Simulation summary

Σ29 (423)[11-2] symmetric tilt grain boundary in rock-salt MgO | HSE (remark: not checked against measurements) | W_sep (work of separation) 2.53 J m-2
oxidative addition RuCl4(g) + NH3(g) → RuH(NH2)Cl4(g) | PBE0-D3(BJ) on a saddle from the learned potential OrbMol-v2 (remark: not checked against measurements; DFT didn't confirm this saddle; a ground state's spin is unsure) | transition-state electronic energy relative to the separated reactants (triplet path) 204.6 kJ/mol
reaction Ru(EtCp)2(g) + 19 H2(g) → Ru(s) + 14 CH4(g) | CCSD(T) with measured sublimation enthalpies | change in enthalpy on reaction, ΔH, at 298 K -12.03 eV
clean Si(001)-2×1, reaction SiH3CH3(g) → SiH2CH3* + H* (dissociative adsorption; SiH2CH3 goes to the As atom and H to the Si atom) at the two atoms of one dimer (bare Si and bare As), 2.36 nm² cell | r²SCAN+rVV10 | ZPE(TS) − ZPE(adsorbed state) -0.02 eV | change in the transition-state energy on including ZPE, versus separated reactants 0.01 eV | ΔZPE_ads before reaction 0.03 eV | change in the product's energy relative to the separated reactants on including ZPE 0.05 eV
H2SO4-assisted hydrolysis of the Si–O bond in the SiO2 cluster model Si(OSiH3)F2-OSiH3 in aqueous solution, with 3 extra water molecules treated explicitly, 1 mol L⁻¹ preassembled etchant, via an associative pathway | ωB97M-V/SMD//B3LYP-D4 (remark: this method missed its lab check) | gas-phase ΔE_el part of the activation Gibbs energy at 25 °C -54.2 kJ/mol | implicit solvation term in ΔG‡ (25 °C) 41.5 kJ/mol | ΔZPE term of the free-energy barrier ΔG‡ at 25 °C 10.1 kJ/mol | thermal enthalpy correction to ΔG‡ (excluding ZPE) at 25 °C -2.8 kJ/mol | activation entropy term −TΔS‡ at 25 °C 64.2 kJ/mol
second intermediate in the aqueous cleavage of the Si-O bond of SiF3-OSi(OSiH3)3 (a cluster model of SiO2) by F⁻, 3 further explicit waters, etchant at 1 mol/L, associative path; at this point: adduct | B3LYP-D4/C-PCM | Si–O distance to the leaving group 1.742 Å
gas-phase reaction AuBr → Au + Br | a collision-limit estimate on PBE0-D3(BJ) (remark: not checked against measurements) | log10 of an upper bound on the high-pressure rate constant in s⁻¹ at 200 °C -13.4 | log10 of an upper bound on the high-pressure rate constant in s⁻¹ at 300 °C -8.6 | log10 of an upper bound on the high-pressure rate constant in s⁻¹ at 400 °C -5.2
La3In4Ge (space group I4/mcm), DFT-r2SCAN optimised crystal structure | r²SCAN + SOC + Boltzmann transport with a constant relaxation time (remark: the same calculation in r2SCAN missed its lab check on Hall coefficients for a constant mean free path; the mean Hall coefficient's sign depends on the scattering that is assumed) | ordinary R_H at 295 K (H ∥ a, low-field limit, negative if electron-like) -8.04 ×10⁻¹⁰ m³/C | ordinary Hall resistivity per unit field ρ_H/B at 295 K for weak B along c (negative for electron-like conduction) 10.9 ×10⁻¹⁰ m³/C | ordinary ⟨R_H⟩ (295 K, B → 0, orientation average) -1.74 ×10⁻¹⁰ m³/C
4H-SiC, native C interstitial, net spin moment: 2 μB for charge 0, 1 μB for charge -1, metastable defect configuration for charge 0 | HISS (remark: such values missed their lab check) | relaxation energy in charge state 0, from the equilibrium geometry of charge state -1 1.26 eV | Huang–Rhys factor on the q = 0 potential energy surface, starting from the q = -1 structure 27 | effective vibrational energy ħΩ of the charge 0 state along the 0/-1 configuration coordinate 45 meV | relaxation energy in charge state -1, from the equilibrium geometry of charge state 0 0.92 eV | Huang–Rhys factor on the q = -1 potential energy surface, starting from the q = 0 structure 15 | effective vibrational energy ħΩ of the charge -1 state along the 0/-1 configuration coordinate 57 meV
rutile TiO2 with 2 Y for Ti and 1 O vacancy in 24 formula units, lowest arrangement found, stress-free, space group P1, the ideal rutile cell's axes a ≤ b | GGA-PBEsol (remark: not checked against measurements; the rutile cell can't hold a distortion that may lower it; undoped rutile TiO2 comes out much too soft; includes local shifts around the defects) | mean polar off-centring of titanium along the a axis 0.023 Å | mean polar displacement Δ_Ti along b 0.032 Å | avg. Ti polar shift ∥ c 0.010 Å
β-Si3N4(0001) with 6.0 Si-H/nm² and 6.0 NH/nm², reaction Si-H* + RuO4 → Si-(RuO4·H)*, supercell area of 1.50 nm² | r²SCAN+rVV10 (remark: this method missed its lab check on barriers; an electron probably moves on adsorption) | reaction barrier from the adsorbed state 0.37 eV
gas-phase dissociation BH2(OSiMe3) → BH(OSiMe3) + H | B2GP-PLYP-D3(BJ)//ωB97X-D3(BJ) (remark: not checked against measurements) | bond dissociation energy at 0 K 4.27 eV
gas-phase reaction CoMe(CO)4 → Co(CO)4 + Me | a collision-limit estimate on ωB97M-V//PBE0-D3(BJ) (remark: not checked against measurements; unsure, as CCSD(T) disagrees) | log10 of an upper bound on the high-pressure rate constant in s⁻¹ at 200 °C 1.3 | log10 of an upper bound on the high-pressure rate constant in s⁻¹ at 300 °C 4.3 | log10 of an upper bound on the high-pressure rate constant in s⁻¹ at 400 °C 6.5
MoBr2 adsorbate on Mo3Si(110), Si-terminated | optB88-vdW//rev-vdW-DF2 (remark: the same calculation in rev-vdW-DF2 missed its lab check) | E_form (ref. Mo(s), HBr(g), H2(g)) -2.59 eV
polar orthorhombic (Pca21) ZrO2 with Ba on 6.25% of the cation sites and compensating vacancies on 3.12% of the O sites, stress-free, one quasi-random Zr30Ba2O62 cell | r²SCAN+rVV10 | effective coordination number around Ba 6.8 | average bond distance of Ba to its bonded neighbors 2.612 Å | effective coordination number around Zr 6.5 | average bond distance of Zr to its bonded neighbors 2.140 Å | effective coordination number around O 3.2 | average bond distance of O to its bonded neighbors 2.140 Å
the aqueous cleavage of the Si-O bond of Si(NH2)(OH)2-OSiH3 (a cluster model of silicon oxynitride) by HF, 3 further explicit waters, etchant at 1 mol/L, associative path | ωB97M-V/SMD//B3LYP-D4 (remark: this method missed its lab check) | Gibbs free energy of the third intermediate (adduct) relative to the separated reactants at 25 °C 16.0 kJ/mol | G_rel of the 4th TS (Si–O bond-breaking step, 25 °C, separated reactants as reference) 19.1 kJ/mol | free energy of the product complex with respect to the isolated reactants at 25 °C -29.9 kJ/mol
amorphous Al2O3 with 7.2 OH/nm², aniline adsorbed, 10 Pa gas pressure, 1.11 nm² cell | transition-state theory on r²SCAN+rVV10 (remark: not checked against measurements; one patch of a glass that a learned potential made; the slab has a lower form) | common logarithm of the fraction of sites occupied by the intact molecule at equilibrium at 250 °C, disregarding reactions -1.1
a-In-Zn-O (cation ratio In:Zn = 5:1), Zn atom (bonded to 4 O; 2.59 Å from the defect) at interstitial H (charge -1; as H on metal; nearest metals In at 1.9 Å, In at 2.3 Å, Zn at 2.6 Å, Zn at 2.9 Å and In at 3.2 Å) | LAK on r²SCAN geometries (remark: such values missed their lab check; a learned potential made the glass; usually not the lowest form at this charge) | ⁶⁷Zn C_Q 27.9 MHz
AlH(ads) on Co(0001) | rev-vdW-DF2 | net Bader charge of the adsorbate 0.94 e | adsorbate-induced work function change, one adsorbate per 0.85 nm² -0.08 eV | ω_max of the adsorbate (harmonic) 1867 cm-1
Σ9 (221)[1-10] symmetric tilt grain boundary in rock-salt ZrN | r²SCAN | shortest N-N contact 2.85 Å | min. N-Zr interatomic distance, d_min 2.12 Å | shortest Zr-Zr contact 2.95 Å
ferroelectric Pca2_1 Hf0.5Zr0.5O2(001) film sandwiched between Ti-terminated TiN(111) electrodes under short-circuit conditions, 8 cation planes thick, ordered alloy, rock-salt TiN strained to fit the film, abrupt single-domain model, polarization counted from cubic fluorite, polarized from bottom to top, with one O vacancy in the outermost layer at the top interface, one per 79 Å², neutral cell, planes counted from the interface that the polarization points away from | r²SCAN+rVV10 (remark: not checked against measurements; the film became distorted at an interface) | average cation Bader charge in cation layer 7 2.54 e | average cation Bader charge in cation layer 8 1.85 e
a-InGaZnO4 (low density, 4.75 g/cc), O atom (bonded to 2 In and 1 Ga; to 2 In, 1 Ga and 1 Zn without the defect; 3.99 Å from the defect) at interstitial H (charge -1; as a hydroxyl; nearest metals Ga at 2.4 Å, In at 2.5 Å, Zn at 2.7 Å, In at 2.9 Å and In at 3.0 Å) | r²SCAN (remark: such values missed their lab check; a learned potential made the glass; metals trap two of the electrons, and in HSE06 such forms are almost never as stable as charge +1) | ¹⁷O quadrupolar coupling constant C_Q 2.48 MHz | electric field gradient asymmetry parameter 0.70
CH2NH2* dissociation into CH2* and NH2* on the Al-terminated θ-CuAl2(001) surface | r²SCAN+rVV10//rev-vdW-DF2 (remark: the same calculation in rev-vdW-DF2 missed its lab check) | activation barrier relative to the adsorbed reactant 1.20 eV
amorphous HfO2 with 6.7 OH per nm², after replacing 1.7 OH per nm² by Br, 1.20 nm² cell | r²SCAN+rVV10 (remark: a rebuilt layer, which a real surface needn't reach; one patch of a glass that a learned potential made) | mean QTAIM (Bader) atomic charge in the starting surface, surface Hf subsequently bonded to 1 added Br 2.71 e | post-modification mean Bader charge of surface Hf bound to 1 added Br 2.67 e | mean interatomic distance, prior to modification, along the Hf–O back bonds that stay intact, for surface Hf binding 1 added Br 2.123 Å | d_bb(Hf–O), mean over intact back bonds, after modification, surface Hf bonded to 1 added Br 2.170 Å